Task: estimate the r2SCAN result for lithium replacing silver (Li<sub>Ag</sub>) (site 1 of 3) in Ag<sub>5</sub>Cu<sub>4</sub> [R3] (1 in 20).
Answer: substitutional energy -0.4 eV

Q: What does HISS give for a (110)-oriented surface of HfMnIrRh [F-43m] (4.4 Å film) (remark: doubtful)?
A: The WF is 4.2 eV.

Q: What does PBEsol give for Ni<sub>6</sub>Zn<sub>2</sub>C [Fm-3m] (remark: without LO-TO splitting)?
A: The ω<sub>max</sub>(Γ) is 701 cm^-1.

Task: estimate the HSE12s result for a (11-20)-oriented surface of TiTaW [P3m1] (4.5 Å film) (remark: doubtful: it includes the strain energy of another functional's geometry).
Answer: specific surface energy 2.8 J m-2

Q: What does GAM give for the (101) surface of BaNiAuP [P4/nmm] (7.3 Å film) (remark: doubtful: it includes the strain energy of another functional's geometry)?
A: The specific surface energy is 0.4 J m-2.

Q: What does HSE06 give for BSi<sub>2</sub>P [I-42d]?
A: The bulk modulus B<sub>0</sub> is 129 GPa.

Q: What does rVV10 give for a (100)-oriented surface of ordered Mg<sub>0.4</sub>Zn<sub>0.6</sub>S [I-4m2] (7.7 Å film)?
A: The ionization potential (IP) is 6.3 eV.

Q: What does GAM give for a (11-20)-oriented surface of GaAl<sub>3</sub>N<sub>2</sub>P<sub>2</sub> [P3m1] (5.2 Å film) (remark: doubtful: it includes the strain energy of another functional's geometry)?
A: The specific surface energy is 0.7 J m-2.

Task: estimate the rev-vdW-DF2 result for neutral antisite platinum on the magnesium sublattice (Pt<sub>Mg</sub>) in Mg<sub>3</sub>Y<sub>3</sub>PtSi<sub>2</sub> [P-62m] (27-atom cell, from the pure elements) (remark: doubtful: it includes the strain energy of another functional's geometry).
Answer: formation energy E<sub>f</sub> -0.8 eV

Q: What does LDA give for a neutral nickel-site vacancy (V<sub>Ni</sub>) in HfPtNi<sub>4</sub> [F-43m] (24-atom cell)?
A: The density of states within about 0.4 eV of the Fermi energy is 1.204 states/eV per atom.

Task: estimate the r²SCAN+rVV10 result for arsenic replacing silicon (As<sub>Si</sub>) in RbAu<sub>3</sub>Si [R3] (1 in 7).
Answer: computed widest band gap in the vicinity of the Fermi level 0.226 eV and computed HOMO-LUMO gap 0.000 eV

Task: estimate the rev-vdW-DF2 result for gallium replacing hafnium (Ga<sub>Hf</sub>) in HfSnSe<sub>4</sub> [P-3m1] (1 in 4).
Answer: cell parameter a 3.811 Å, c-axis length 12.01 Å, average bond length at the dopant site (6 nearest neighbors) 2.662 Å and per-atom volume change ΔV/V<sub>0</sub> -2.024 %

Task: estimate the LDA result for palladium replacing indium (Pd<sub>In</sub>) (3-fold site) in In<sub>3</sub>Se<sub>4</sub> [R-3m] (1 in 12) (remark: doubtful: it includes the strain energy of another functional's geometry).
Answer: substitutional energy 0.9 eV

Task: estimate the PBEsol+DMFT result for the (010) surface of Ir5RhAl6 [Cmmm] (6.3 Å film).
Answer: long-time d-shell moment in the paramagnet (maximum over sites) 0.083 μ_B, max. instantaneous d moment 1.104 μ_B and quasiparticle mass renormalization 1.019

Task: estimate the HSE06 result for a (001)-oriented surface of Sr<sub>2</sub>In<sub>2</sub>Al [C2/m] (10.5 Å film).
Answer: WF 3.0 eV

Task: estimate the PBEsol result for GaAlAsSb [Pmc2<sub>1</sub>].
Answer: lowest q = 0 optical phonon frequency ν<sub>opt</sub> (minus sign if imaginary) 45.81 cm^-1

Task: estimate the HSE06 result for MnNiCu<sub>2</sub> [I4/mmm].
Answer: total magnetic moment per atom 1.2 Bohr magnetons per atom

Q: What does r²SCAN+D3(BJ) give for a free-standing 2D crystal of Nb<sub>2</sub>AgF<sub>12</sub> [P-1] (2 layers)?
A: The computed E<sub>gap</sub> is 0.0 eV.

Task: estimate the MS1 result for a (110)-oriented surface of CaY<sub>2</sub>Se<sub>4</sub> [Imma] (8.7 Å film).
Answer: ionization potential (IP) 5.3 eV

Task: estimate the rVV10 result for a thin film exposing the (110) face of CeAl (about 9 Å thick, with La for the outermost Ce).
Answer: total magnetic moment per atom 0.3 Bohr magnetons per atom

Task: estimate the optPBE-vdW result for the (010) surface of In2Ga2STe5 [Cm] (4.2 Å film).
Answer: electron affinity 4.5 eV

Task: estimate the N12 result for Co<sub>8</sub>Al<sub>3</sub>Si<sub>5</sub> [P1].
Answer: total magnetic moment per atom 0.2 Bohr magnetons per atom

Q: What does PBEsol give for GdCuOSe [P4/nmm]?
A: The max. atomic spin moment m<sub>s</sub> is 6.830 μ_B.

Q: What does rMS-RPBEl give for a (11-20)-oriented surface of SrCaRhGa [R3m] (10.6 Å film)?
A: The WF is 2.8 eV.